Calculated properties

Ga2PdRu in Fm-3m, (1 1 0)-oriented surface, 6.4-Å-thick slab by HSEsol (remark: doubtful) → density of states within about 0.2 eV of the Fermi energy 0.350 states/eV per atom
ZrSn3Te4S4 in P2/m by rev-vdW-DF2 → density of states within about 0.4 eV of the Fermi energy 0.311 states/eV per atom, E_mix (ref. ZrSn3S8 and ZrSn3Te8, both P2/m) 15.14 meV atom⁻¹
zinc aluminate spinel in Fd-3m, Sc_Al defect, 1 of 16 replaced by GGA-PBEsol → energy of substitution -0.5 eV
AlBN2 in P-4m2, neutral V_N defect (next to 4 Al), supercell of 32 atoms by r²SCAN → average outward movement of the atoms coordinating the defect site -0.036 angstrom, largest displacement magnitude among host-lattice atoms 0.087 angstrom
VOF in P41212, (100) surface, 9.2 Å film by HISS → ionization potential 7.8 eV
Ti3W4 in Fmm2 by EAM (force field) (remark: doubtful: the cell is unstable against strain in DFT) → B0 189 GPa
AgPdZr in P63/mmc by PET-OMAD-S (machine-learned potential) → wavenumber of the lowest-lying optical phonon at the Brillouin zone centre (negative if imaginary) -32.89 cm-1
Bi2Ti6P in P-62m, (10-10)-oriented surface, 6.3-Å-thick slab by HSE → calculated E_gap 0.0 eV
VMgI4 in R-3m, Li_Mg defect, 1 of 4 replaced by r2SCAN+D3(BJ) (remark: doubtful: the moment doesn't fit the electron count, so bands are partly filled on this k-mesh) → total spin magnetic moment of the cell 11.15 μ_B, highest spin moment of any atom 2.731 μ_B
Cu2Rh3Y in P6/mmm, neutral O_i defect, supercell of 36 atoms by GGA-PBEsol → density of states within about 0.4 eV of the Fermi energy 0.919 states/eV per atom
Y5AuTe4 in I4/m by HSEsol → density of states within about 0.2 eV of the Fermi energy 0.256 states/eV per atom
CuAuCaGe2 in I-4m2, neutral V_Au defect, 25-atom supercell, referenced to the pure elements by DFT-LDA (remark: doubtful: it includes the strain energy of another functional's geometry) → defect formation enthalpy ΔHf 1.2 eV
Ga2InTi5 in I4/mcm, neutral Ti_Ga defect, 32-atom supercell, referenced to the pure elements by optPBE-vdW (remark: doubtful: it includes the strain energy of another functional's geometry) → defect formation enthalpy ΔHf 1.1 eV
EuAg2Si2 in Fmmm by GGA-PBEsol → density of states within about 0.4 eV of the Fermi energy 1.581 states/eV per atom, spin polarization ratio near the Fermi energy 82.80 %, highest spin moment of any atom 6.453 μ_B
Zr2Ni2InSb in I-42d by r2SCAN+rVV10 (remark: doubtful: it includes the strain energy of another functional's geometry) → formation energy -0.7 eV atom⁻¹
Zn2CuP2O8 in P-1, (0 0 1)-oriented surface, 6.1-Å-thick slab by r2SCAN+D3(BJ) → calculated E_gap 1.6 eV
VIrAl2 in Fm-3m by r2SCAN-L → density of states within about 0.2 eV of the Fermi energy 0.471 states/eV per atom, avg. Fermi velocity vF 4.686 10⁵ m/s, spin polarization ratio near the Fermi energy 53.10 %, highest spin moment of any atom 2.242 μ_B
In2Ni2Na in P-1 by r²SCAN → density of states within about 0.4 eV of the Fermi energy 0.573 states/eV per atom, G_VRH 20.34 GPa, polycrystalline Young's modulus (Hill) 54.73 GPa, Poisson's ratio νH in the Hill approximation 0.345, polycrystalline longitudinal elastic wave velocity vl 3.722 km/s, polycrystalline transverse sound velocity 1.810 km/s
Co3Ga2Al in P4/mmm, (110) surface, 6.0 Å film by HSE (remark: doubtful: it includes the strain energy of another functional's geometry) → surface energy per unit area 2.0 J m⁻²
ordered Sr0.5Ca0.5SO4 in P-3m1, N_O defect (1-fold site), 1 of 24 replaced by r2SCAN+D3(BJ)-ATM → total spin magnetic moment of the cell 1 μ_B, highest spin moment of any atom 0.508 μ_B
Mo3TaTi2 in P4mm, (1 1 0)-oriented surface, 6.7-Å-thick slab by GGA-PBEsol → surface energy per unit area 2.6 J m⁻²
PtMn3 in Pm-3m, (1 1 1)-oriented surface, 8.3-Å-thick slab by mBEEF (remark: doubtful: it includes the strain energy of another functional's geometry) → surface energy per unit area 1.8 J m⁻²
IrFeV6 in Pm-3, Mn_Fe defect, 1 of 4 replaced by HSE (remark: doubtful: it includes the strain energy of another functional's geometry) → energy of substitution 0.6 eV
ZrTl2Br6, (001) thin film, film thickness ~12 Å, plane indexed on the ordered lattice, Cl replacing the outermost Br atoms by N12-SX → calculated min. direct gap 3.784 eV
AlMoSr4O8 in Cmmm by GGA-PBEsol (remark: doubtful: differences from other cells or methods may come from unequal k-meshes, smearings or other settings) → highest spin moment of any atom 0.534 μ_B
ordered TiSnS2.5Se1.5 in Cm, neutral V_S defect (site 3 of 4), 24-atom supercell, referenced to the pure elements by r²SCAN → defect formation enthalpy ΔHf 1.1 eV
Co6FeP4 in P-6m2 by GGA-PBEsol (remark: not the ground state) → lattice constant a 6.456 angstrom, c-axis length 3.256 angstrom
Al2Au2MgBa in P-3m1 by MS-B86bl → density of states within about 0.4 eV of the Fermi energy 0.411 states/eV per atom
CuCaBaO3 in C2/m, (1 0 0)-oriented surface, 12.4-Å-thick slab by HSE → density of states within about 0.2 eV of the Fermi energy 0.086 states/eV per atom
CaSrNI in R-3m, (11-20)-oriented surface, 5.8-Å-thick slab by PET-OMat-S+D3(BJ) (machine-learned potential) → surface energy per unit area 0.8 J m⁻²
In2Ni8P in P4/mmm by r2SCAN+SOC → density of states within about 0.4 eV of the Fermi energy 0.781 states/eV per atom
Zr3Sb4 in I4/mmm, Nb substituting for Zr (14-fold site), 1 in 15 by r²SCAN → energy of substitution 1.7 eV